Compound  System  Functional  Remark  Result
β-Si₃N₄(101̄0) surface terminated with 4.5 NH₂ and 4.5 NH per nm²  band of the symmetric C-H stretch of CH3 bonded to Si (3 modes per cell) at the reacting site after the step N-H* + SiMe3(NMe2) → N-SiMe3* + HNMe2, computational cell 1.3 nm² in area  r²SCAN+rVV10  not checked against measurements; the product may have lower forms  infrared band strength per cell for out-of-plane polarisation 6.2 km/mol
gaseous Rh(thd)  name: (2,2,6,6-tetramethyl-3,5-heptanedionato)rhodium  G0W0@ωB97X-D3(BJ)//ωB97X-D3(BJ)  not checked against measurements; a ground state's spin is unsure; spin-contaminated  binding energy of occupied level 13, counted from the highest, with levels of like energy grouped 13.6 eV; binding energy of occupied level 14, counted from the highest, with levels of like energy grouped 13.6 eV; binding energy of occupied level 15, counted from the highest, with levels of like energy grouped 14.1 eV; binding energy of occupied level 16, counted from the highest, with levels of like energy grouped 14.2 eV; binding energy of occupied level 17, counted from the highest, with levels of like energy grouped 14.9 eV; binding energy of occupied level 18, counted from the highest, with levels of like energy grouped 15.1 eV